Relaxed structures from a DFT study of Ta(NtBu)(NEt2)3 adsorbed on bare Pt(111)

They can include metastable forms and reference structures, such as a clean host or a free molecule. Learned potentials proposed many of the starting structures, and made any amorphous part.

A slab (C16H39N4Pt100Ta), relaxed in r2SCAN+rVV10 with the first 50 atoms held:
160
Lattice="13.878 0 0 -6.939 12.0187 0 0 0 31" pbc="T T F"
Pt 0 1.603 5
Pt 2.776 1.603 5
Pt 5.551 1.603 5
Pt 8.327 1.603 5
Pt 11.102 1.603 5
Pt -1.388 4.006 5
Pt 1.388 4.006 5
Pt 4.163 4.006 5
Pt 6.939 4.006 5
Pt 9.715 4.006 5
Pt -2.776 6.41 5
Pt 0 6.41 5
Pt 2.776 6.41 5
Pt 5.551 6.41 5
Pt 8.327 6.41 5
Pt -4.163 8.814 5
Pt -1.388 8.814 5
Pt 1.388 8.814 5
Pt 4.163 8.814 5
Pt 6.939 8.814 5
Pt -5.551 11.217 5
Pt -2.776 11.217 5
Pt 0 11.217 5
Pt 2.776 11.217 5
Pt 5.551 11.217 5
Pt 1.388 0.801 7.266
Pt 4.163 0.801 7.266
Pt 6.939 0.801 7.266
Pt 9.715 0.801 7.266
Pt 12.49 0.801 7.266
Pt 0 3.205 7.266
Pt 2.776 3.205 7.266
Pt 5.551 3.205 7.266
Pt 8.327 3.205 7.266
Pt 11.102 3.205 7.266
Pt -1.388 5.609 7.266
Pt 1.388 5.609 7.266
Pt 4.163 5.609 7.266
Pt 6.939 5.609 7.266
Pt 9.715 5.609 7.266
Pt -2.776 8.012 7.266
Pt 0 8.012 7.266
Pt 2.776 8.012 7.266
Pt 5.551 8.012 7.266
Pt 8.327 8.012 7.266
Pt -4.163 10.416 7.266
Pt -1.388 10.416 7.266
Pt 1.388 10.416 7.266
Pt 4.163 10.416 7.266
Pt 6.939 10.416 7.266
Pt -1.383 2.397 9.5
Pt 1.404 2.386 9.496
Pt 6.928 2.372 9.548
Pt 9.713 2.384 9.496
Pt -2.762 4.809 9.492
Pt 0.003 4.81 9.493
Pt 2.782 4.794 9.495
Pt 5.557 4.806 9.495
Pt 8.337 4.797 9.493
Pt -4.152 7.215 9.498
Pt 1.39 7.217 9.496
Pt 4.169 7.215 9.502
Pt 6.947 7.213 9.502
Pt -1.38 7.252 9.548
Pt -5.538 9.611 9.499
Pt 2.776 9.61 9.502
Pt 5.557 9.62 9.507
Pt -6.932 12.014 9.507
Pt -4.14 12.001 9.506
Pt 1.376 11.99 9.517
Pt 4.161 12.011 9.51
Pt 5.562 0.007 9.599
Pt 4.199 2.374 9.561
Pt -2.744 9.619 9.571
Pt -0.02 9.62 9.572
Pt 6.965 4.021 11.742
Pt 0.025 6.373 11.748
Pt 0.001 1.59 11.791
Pt 2.758 1.592 11.783
Pt 8.375 1.581 11.771
Pt 11.128 1.586 11.792
Pt -1.376 3.977 11.781
Pt 1.397 3.982 11.777
Pt 4.159 4.021 11.756
Pt 9.735 3.983 11.769
Pt -2.778 6.375 11.75
Pt 2.793 6.412 11.77
Pt 5.562 6.425 11.781
Pt 8.334 6.413 11.773
Pt -4.178 8.809 11.779
Pt 1.423 8.814 11.781
Pt 4.183 8.816 11.794
Pt 6.939 8.815 11.788
Pt -5.547 11.213 11.786
Pt 2.79 11.207 11.803
Pt 5.561 11.211 11.796
Pt -2.796 11.218 11.861
Pt 0.032 11.208 11.912
Pt -1.375 8.787 12.042
Pt 5.577 1.613 12.05
H 6.913 4.038 13.913
H 4.546 4.14 13.933
H -2.533 6.284 13.931
H -0.171 6.36 13.891
N 5.654 1.519 14.142
N -1.359 8.89 14.134
H 7.727 1.468 14.171
H -3.411 8.749 14.245
H 3.615 1.694 14.299
H 0.706 8.931 14.262
H -5.311 9.981 14.338
Ta -1.487 11.217 14.306
H 1.705 0.594 14.353
H 1.425 11.17 14.413
C 6.935 1.988 14.725
H 1.319 6.784 14.731
C 4.475 2.126 14.807
C 7.281 3.471 14.787
H 8.368 3.577 14.79
C 0.234 6.902 14.766
C -2.566 8.313 14.778
C -0.109 8.389 14.754
C 4.281 3.634 14.878
C -2.775 6.809 14.873
H 3.22 3.83 15.049
H 10.042 6.627 15.064
N -3.044 11.233 15.178
C 1.784 0.496 15.441
C -5.212 10.05 15.427
C 1.294 11.263 15.501
H -0.14 6.384 15.649
H 8.583 0.255 15.746
H 6.95 1.597 15.747
H 6.885 3.963 15.674
H 4.849 4.116 15.672
H -2.198 6.336 15.665
H 0.771 0.403 15.839
H 2.221 1.406 15.849
H 4.474 1.725 15.83
H -2.582 8.729 15.794
H -0.145 8.734 15.791
H -4.805 9.113 15.804
H 7.665 10.173 15.845
H 3.235 10.44 15.797
N -0.149 11.154 15.791
C -4.351 11.261 15.819
H 1.972 9.242 16.045
C 2.233 10.286 16.203
C -0.455 11.004 17.212
H 2.282 10.468 17.278
H -1.511 10.758 17.296
C -4.144 11.251 17.34
H 3.414 0.078 17.65
H 0.105 10.151 17.618
H -3.658 10.326 17.659
H 6.157 1.059 17.753
H -5.107 11.323 17.85
H 7.83 0.526 17.972
C 6.785 0.219 18.056
H 6.584 0.01 19.109

A slab (C16H39N4Pt100Ta), relaxed in r2SCAN+rVV10 with the first 50 atoms held:
160
Lattice="13.878 0 0 -6.939 12.0187 0 0 0 31" pbc="T T F"
Pt 0 1.603 5
Pt 2.776 1.603 5
Pt 5.551 1.603 5
Pt 8.327 1.603 5
Pt 11.102 1.603 5
Pt -1.388 4.006 5
Pt 1.388 4.006 5
Pt 4.163 4.006 5
Pt 6.939 4.006 5
Pt 9.715 4.006 5
Pt -2.776 6.41 5
Pt 0 6.41 5
Pt 2.776 6.41 5
Pt 5.551 6.41 5
Pt 8.327 6.41 5
Pt -4.163 8.814 5
Pt -1.388 8.814 5
Pt 1.388 8.814 5
Pt 4.163 8.814 5
Pt 6.939 8.814 5
Pt -5.551 11.217 5
Pt -2.776 11.217 5
Pt 0 11.217 5
Pt 2.776 11.217 5
Pt 5.551 11.217 5
Pt 1.388 0.801 7.266
Pt 4.163 0.801 7.266
Pt 6.939 0.801 7.266
Pt 9.715 0.801 7.266
Pt 12.49 0.801 7.266
Pt 0 3.205 7.266
Pt 2.776 3.205 7.266
Pt 5.551 3.205 7.266
Pt 8.327 3.205 7.266
Pt 11.102 3.205 7.266
Pt -1.388 5.609 7.266
Pt 1.388 5.609 7.266
Pt 4.163 5.609 7.266
Pt 6.939 5.609 7.266
Pt 9.715 5.609 7.266
Pt -2.776 8.012 7.266
Pt 0 8.012 7.266
Pt 2.776 8.012 7.266
Pt 5.551 8.012 7.266
Pt 8.327 8.012 7.266
Pt -4.163 10.416 7.266
Pt -1.388 10.416 7.266
Pt 1.388 10.416 7.266
Pt 4.163 10.416 7.266
Pt 6.939 10.416 7.266
Pt -1.356 2.401 9.485
Pt 1.405 2.432 9.5
Pt 4.168 2.393 9.492
Pt 6.952 2.396 9.503
Pt 9.736 2.391 9.501
Pt -2.753 4.794 9.488
Pt 5.559 4.8 9.498
Pt 8.339 4.803 9.502
Pt 2.772 4.851 9.523
Pt -4.149 7.203 9.492
Pt -1.357 7.198 9.543
Pt 4.123 7.184 9.515
Pt 6.952 7.212 9.494
Pt -5.536 9.618 9.499
Pt -2.741 9.594 9.502
Pt 0.028 9.589 9.546
Pt 2.741 9.55 9.546
Pt 5.551 9.593 9.487
Pt -6.917 12.014 9.498
Pt -4.155 12.012 9.5
Pt -1.371 12.006 9.491
Pt 1.407 12.005 9.493
Pt 4.184 11.992 9.486
Pt 0.045 4.874 9.553
Pt 1.31 7.258 9.949
Pt -1.35 3.979 11.724
Pt -2.755 6.39 11.737
Pt 4.253 8.783 11.735
Pt 0.035 11.201 11.734
Pt 2.833 11.212 11.737
Pt 0.047 1.574 11.771
Pt 2.812 1.57 11.783
Pt 5.582 1.591 11.774
Pt 8.362 1.587 11.777
Pt 11.14 1.578 11.758
Pt 1.444 3.966 11.794
Pt 4.208 3.969 11.76
Pt 6.982 3.981 11.784
Pt 9.744 3.984 11.773
Pt 5.615 6.383 11.768
Pt 8.358 6.386 11.784
Pt -4.142 8.797 11.774
Pt -1.366 8.802 11.79
Pt 6.997 8.796 11.78
Pt -5.516 11.198 11.796
Pt -2.755 11.204 11.772
Pt 5.601 11.204 11.773
Pt 2.866 6.348 11.967
Pt 0.042 6.366 12.281
Pt 1.511 8.79 12.295
H -0.406 10.956 13.752
H -1.464 3.448 13.864
H -1.938 8.22 13.949
H 3.765 6.22 13.991
H 3.829 10.187 14.009
H 3.882 8.432 14.141
H -2.404 5.611 14.176
H 0.974 4.348 14.292
N -0.343 5.998 14.344
N 1.957 9.274 14.347
H 5.064 4.24 14.368
H 1.924 11.371 14.443
H 3.37 3.817 14.63
C 3.436 9.332 14.579
C -0.943 3.525 14.833
C -1.743 6.224 14.803
C -2.242 7.649 14.841
H -3.335 7.652 14.844
C -0.094 10.729 14.788
C 0.084 4.642 14.856
C 1.391 10.528 14.907
H -0.425 2.574 14.978
C 4.204 4.404 15.025
C 3.873 5.887 15.042
Ta 1.225 7.357 14.963
H -0.66 9.859 15.109
H 4.721 6.462 15.442
H -0.394 11.59 15.388
H -1.707 3.63 15.604
H -1.879 8.176 15.717
H -1.795 5.813 15.818
N 2.647 6.244 15.762
H 0.387 4.79 15.901
H 4.466 4.017 16.012
C 3.884 9.458 16.03
H 1.647 10.515 15.972
H 4.96 9.275 16.061
H 3.708 10.453 16.438
N 0.476 7.868 16.492
H 3.395 8.718 16.665
H 2.572 4.567 17.01
C 2.614 5.66 17.106
H -1.678 9.514 17.127
H -0.177 10.373 17.49
H 4.738 5.665 17.603
H 1.681 5.963 17.574
H -1.844 7.026 17.7
C -0.031 8.225 17.801
C -0.817 9.544 17.792
C 3.792 6.035 17.997
H 3.873 7.117 18.113
H -0.43 6.141 18.295
C -0.946 7.104 18.314
H 1.837 9.162 18.387
C 1.147 8.409 18.771
H -1.182 9.747 18.802
H 1.695 7.482 18.921
H 3.653 5.597 18.987
H -1.254 7.31 19.341
H 0.776 8.746 19.741

The free adsorbate (C16H39N4Ta), relaxed in r2SCAN+rVV10:
60
C16H39N4Ta
Ta 0.179 0.012 0.221
C -3.716 -1.024 0.308
C -2.9 -0.025 1.137
C -3.491 1.38 0.965
C -2.955 -0.427 2.616
N -1.537 -0.024 0.69
H -3.7 -0.742 -0.746
H -4.755 -1.049 0.644
H -3.295 -2.027 0.403
H -4.524 1.413 1.32
H -3.477 1.668 -0.087
H -2.904 2.106 1.53
H -2.427 0.307 3.227
H -2.482 -1.4 2.76
H -3.989 -0.484 2.965
C -1.277 -2.751 -2.048
C -0.163 -2.839 -1.009
N 0.611 -1.611 -0.858
C 1.855 -1.563 -1.612
C 1.707 -1.631 -3.129
H -0.887 -2.575 -3.05
H -1.945 -1.928 -1.795
H -1.861 -3.675 -2.064
H 0.52 -3.663 -1.257
H -0.61 -3.089 -0.042
H 2.528 -2.369 -1.276
H 2.373 -0.626 -1.364
H 1.021 -0.857 -3.479
H 1.32 -2.6 -3.445
H 2.676 -1.486 -3.612
C 2.305 2.25 -2.423
C 1.823 2.195 -0.976
N 0.464 1.697 -0.814
C -0.571 2.563 -1.379
C -1.26 1.951 -2.592
H 1.68 2.917 -3.019
H 2.268 1.26 -2.882
H 3.331 2.621 -2.475
H 1.91 3.196 -0.526
H 2.503 1.558 -0.395
H -1.323 2.774 -0.613
H -0.124 3.527 -1.653
H -1.727 1.004 -2.314
H -2.036 2.616 -2.98
H -0.543 1.75 -3.391
C 1.344 1.921 3.452
C 0.935 0.473 3.2
N 1.308 0.012 1.868
C 2.67 -0.508 1.79
C 2.779 -1.964 2.232
H 1.079 2.234 4.465
H 0.839 2.58 2.742
H 2.42 2.056 3.329
H -0.146 0.376 3.311
H 1.388 -0.177 3.962
H 3.039 -0.429 0.759
H 3.343 0.122 2.388
H 3.813 -2.313 2.185
H 2.426 -2.091 3.257
H 2.167 -2.592 1.583

A slab (C16H39N4Pt100Ta), relaxed in rev-vdW-DF2 with the first 50 atoms held:
160
Lattice="13.9793 0 0 -6.9897 12.1064 0 0 0 31.2263" pbc="T T F"
Pt 0 1.615 5.037
Pt 2.796 1.615 5.037
Pt 5.591 1.615 5.037
Pt 8.388 1.615 5.037
Pt 11.183 1.615 5.037
Pt -1.398 4.035 5.037
Pt 1.398 4.035 5.037
Pt 4.193 4.035 5.037
Pt 6.99 4.035 5.037
Pt 9.786 4.035 5.037
Pt -2.796 6.457 5.037
Pt 0 6.457 5.037
Pt 2.796 6.457 5.037
Pt 5.591 6.457 5.037
Pt 8.388 6.457 5.037
Pt -4.193 8.878 5.037
Pt -1.398 8.878 5.037
Pt 1.398 8.878 5.037
Pt 4.193 8.878 5.037
Pt 6.99 8.878 5.037
Pt -5.592 11.299 5.037
Pt -2.796 11.299 5.037
Pt 0 11.299 5.037
Pt 2.796 11.299 5.037
Pt 5.591 11.299 5.037
Pt 1.398 0.807 7.319
Pt 4.193 0.807 7.319
Pt 6.99 0.807 7.319
Pt 9.786 0.807 7.319
Pt 12.581 0.807 7.319
Pt 0 3.228 7.319
Pt 2.796 3.228 7.319
Pt 5.591 3.228 7.319
Pt 8.388 3.228 7.319
Pt 11.183 3.228 7.319
Pt -1.398 5.65 7.319
Pt 1.398 5.65 7.319
Pt 4.193 5.65 7.319
Pt 6.99 5.65 7.319
Pt 9.786 5.65 7.319
Pt -2.796 8.07 7.319
Pt 0 8.07 7.319
Pt 2.796 8.07 7.319
Pt 5.591 8.07 7.319
Pt 8.388 8.07 7.319
Pt -4.193 10.492 7.319
Pt -1.398 10.492 7.319
Pt 1.398 10.492 7.319
Pt 4.193 10.492 7.319
Pt 6.99 10.492 7.319
Pt -1.393 2.414 9.57
Pt 1.412 2.406 9.566
Pt 4.227 2.392 9.628
Pt 6.976 2.391 9.616
Pt 9.784 2.404 9.566
Pt -2.783 4.843 9.561
Pt 0.002 4.844 9.563
Pt 2.801 4.832 9.564
Pt 5.596 4.841 9.562
Pt 8.397 4.833 9.562
Pt -4.183 7.269 9.566
Pt -1.39 7.305 9.615
Pt 1.401 7.271 9.565
Pt 4.199 7.269 9.571
Pt 6.997 7.266 9.571
Pt -5.578 9.684 9.569
Pt -2.763 9.689 9.64
Pt -0.02 9.691 9.64
Pt 2.796 9.683 9.572
Pt 5.598 9.69 9.576
Pt -6.983 12.102 9.576
Pt -4.172 12.091 9.576
Pt 1.386 12.081 9.585
Pt 4.192 12.1 9.579
Pt 5.6 0.008 9.667
Pt 4.19 4.054 11.836
Pt 7.012 4.053 11.822
Pt -2.796 6.425 11.83
Pt 0.024 6.423 11.829
Pt 0.001 1.603 11.874
Pt 2.778 1.605 11.866
Pt 8.429 1.596 11.854
Pt 11.205 1.6 11.876
Pt -1.387 4.009 11.864
Pt 1.406 4.015 11.859
Pt 9.803 4.016 11.852
Pt 2.811 6.462 11.853
Pt 5.602 6.473 11.863
Pt 8.395 6.461 11.856
Pt -4.206 8.874 11.862
Pt 1.433 8.881 11.863
Pt 4.212 8.882 11.877
Pt 6.991 8.88 11.87
Pt -5.588 11.296 11.87
Pt -2.817 11.299 11.948
Pt 2.808 11.292 11.884
Pt 5.601 11.294 11.879
Pt 0.028 11.294 11.991
Pt 5.609 1.628 12.137
Pt -1.382 8.854 12.131
H 6.948 4.075 14.019
H 4.501 4.153 14.032
H -2.531 6.35 14.035
H -0.082 6.439 13.997
N -1.359 8.965 14.246
N 5.674 1.538 14.251
H 7.756 1.51 14.276
H 3.621 1.688 14.405
H -3.419 8.822 14.357
H 0.717 9.012 14.353
H -5.333 10.065 14.446
Ta -1.504 11.308 14.414
H 1.709 0.604 14.532
H 1.418 11.29 14.509
C 6.954 2.02 14.839
C 4.482 2.134 14.917
C 7.29 3.508 14.914
C 0.25 6.987 14.909
C -2.568 8.382 14.893
C -0.099 8.475 14.867
C 4.266 3.643 14.993
H 8.385 3.618 14.953
C -2.782 6.874 14.984
H 1.344 6.879 14.955
H 3.198 3.824 15.188
H -3.853 6.691 15.166
N -3.062 11.31 15.307
C -5.236 10.115 15.544
C 1.811 0.481 15.623
C 1.291 11.383 15.607
H 6.863 4.004 15.795
H 4.847 4.14 15.778
H -2.211 6.391 15.787
H -0.185 6.464 15.77
H 8.623 0.299 15.851
H 6.97 1.621 15.866
H 4.49 1.731 15.948
H -2.581 8.797 15.918
H -0.128 8.842 15.906
H -4.833 9.162 15.91
H 3.257 10.59 15.897
N -0.155 11.259 15.906
H 0.798 0.383 16.043
H 2.261 1.388 16.047
H 7.733 10.234 15.964
C -4.369 11.319 15.963
H 2.006 9.359 16.137
C 2.25 10.415 16.305
C -0.456 11.115 17.334
H 2.297 10.59 17.39
H -1.517 10.859 17.424
C -4.152 11.269 17.488
H 0.115 10.26 17.745
H 3.445 0.017 17.825
H -3.646 10.337 17.781
H 6.191 1.093 17.874
H -5.122 11.308 18.007
H 7.879 0.567 18.099
C 6.829 0.25 18.179
H 6.624 0.037 19.239

A slab (C16H39N4Pt100Ta), relaxed in vdW-DF2 with the first 50 atoms held:
160
Lattice="14.5539 0 0 -7.2769 12.604 0 0 0 32.5097" pbc="T T F"
Pt 0 1.681 5.243
Pt 2.911 1.681 5.243
Pt 5.821 1.681 5.243
Pt 8.732 1.681 5.243
Pt 11.643 1.681 5.243
Pt -1.456 4.201 5.243
Pt 1.456 4.201 5.243
Pt 4.366 4.201 5.243
Pt 7.277 4.201 5.243
Pt 10.188 4.201 5.243
Pt -2.911 6.722 5.243
Pt 0 6.722 5.243
Pt 2.911 6.722 5.243
Pt 5.821 6.722 5.243
Pt 8.732 6.722 5.243
Pt -4.366 9.243 5.243
Pt -1.456 9.243 5.243
Pt 1.456 9.243 5.243
Pt 4.366 9.243 5.243
Pt 7.277 9.243 5.243
Pt -5.821 11.763 5.243
Pt -2.911 11.763 5.243
Pt 0 11.763 5.243
Pt 2.911 11.763 5.243
Pt 5.821 11.763 5.243
Pt 1.456 0.84 7.62
Pt 4.366 0.84 7.62
Pt 7.277 0.84 7.62
Pt 10.188 0.84 7.62
Pt 13.098 0.84 7.62
Pt 0 3.361 7.62
Pt 2.911 3.361 7.62
Pt 5.821 3.361 7.62
Pt 8.732 3.361 7.62
Pt 11.643 3.361 7.62
Pt -1.456 5.882 7.62
Pt 1.456 5.882 7.62
Pt 4.366 5.882 7.62
Pt 7.277 5.882 7.62
Pt 10.188 5.882 7.62
Pt -2.911 8.402 7.62
Pt 0 8.402 7.62
Pt 2.911 8.402 7.62
Pt 5.821 8.402 7.62
Pt 8.732 8.402 7.62
Pt -4.366 10.923 7.62
Pt -1.456 10.923 7.62
Pt 1.456 10.923 7.62
Pt 4.366 10.923 7.62
Pt 7.277 10.923 7.62
Pt 1.478 2.497 9.948
Pt 2.903 5.036 9.94
Pt 5.82 5.047 9.938
Pt 8.739 5.038 9.943
Pt -2.904 5.05 9.94
Pt -0.009 5.05 9.941
Pt 1.445 7.593 9.946
Pt 4.406 2.476 10.036
Pt 7.241 2.476 10.026
Pt 10.166 2.499 9.95
Pt 13.096 2.512 9.953
Pt -4.357 7.592 9.95
Pt -1.457 7.647 10.012
Pt 4.363 7.581 9.954
Pt 7.281 7.578 9.956
Pt -5.805 10.092 9.959
Pt 2.897 10.094 9.959
Pt 5.823 10.1 9.963
Pt -7.265 12.601 9.964
Pt -4.323 12.576 9.98
Pt 1.414 12.573 9.982
Pt 4.349 12.601 9.968
Pt 5.823 0.007 10.111
Pt -2.873 10.113 10.072
Pt -0.042 10.113 10.063
Pt 8.772 1.668 12.345
Pt -1.457 4.176 12.345
Pt 1.448 4.185 12.335
Pt 4.344 4.244 12.287
Pt 7.295 4.237 12.279
Pt 10.195 4.184 12.335
Pt -2.923 6.692 12.284
Pt 0.011 6.692 12.282
Pt 2.91 6.75 12.326
Pt 8.733 6.746 12.336
Pt 5.822 6.761 12.339
Pt -0.013 1.676 12.361
Pt 2.871 1.676 12.355
Pt 11.66 1.673 12.367
Pt -4.388 9.267 12.363
Pt 1.481 9.274 12.351
Pt 4.377 9.27 12.366
Pt 7.268 9.266 12.364
Pt -5.812 11.771 12.364
Pt 2.902 11.773 12.384
Pt 5.819 11.772 12.367
Pt -2.917 11.787 12.569
Pt 0.011 11.785 12.579
Pt 5.816 1.726 12.732
Pt -1.451 9.226 12.722
H -2.676 6.749 14.643
H -0.072 6.834 14.648
H 7.171 4.147 14.675
H 4.587 4.198 14.654
N 5.84 1.594 14.909
N -1.434 9.362 14.898
H 7.933 1.609 14.978
H 0.654 9.393 15.009
H 3.767 1.711 15.11
H -3.508 9.23 15.09
Ta -1.593 11.776 15.123
H -5.609 11.896 15.075
H 1.404 11.881 15.152
C 7.128 2.103 15.521
C -0.149 8.866 15.524
C 4.621 2.191 15.58
C 7.448 3.611 15.589
C 4.365 3.713 15.611
C -2.89 7.235 15.603
C 0.201 7.363 15.568
C -2.65 8.758 15.564
H 2.019 0.896 15.731
H 8.53 3.72 15.709
H 1.285 7.27 15.679
H 3.3 3.867 15.807
H -3.95 7.069 15.815
C -5.483 12.468 16
N -3.094 11.769 16.137
C 1.303 11.918 16.241
H 6.965 4.106 16.431
H 4.928 4.227 16.388
H -2.31 6.729 16.373
H -0.269 6.847 16.404
H -5.085 9.799 16.445
H 3.296 11.148 16.45
H 8.892 0.322 16.54
H 7.133 1.721 16.544
H -6.436 12.458 16.538
H 4.669 1.84 16.615
H -2.608 9.113 16.598
H -0.172 9.226 16.556
H 2.081 9.886 16.634
N -0.152 11.738 16.568
C 2.309 10.925 16.865
C -4.37 11.836 16.878
C -4.854 10.422 17.31
H 3.378 1.106 17.942
H -4.108 9.916 17.925
H -5.767 10.525 17.901
H 2.375 11.032 17.95
C -0.416 11.566 18.024
H -1.453 11.257 18.135
C 3.1 0.077 18.172
H 0.204 10.748 18.41
H 6.435 1.03 18.591
H 2.166 0.1 18.739
H 8.138 0.581 18.794
H -3.402 12.246 18.808
C 7.11 0.221 18.881
H -0.35 12.593 19.933
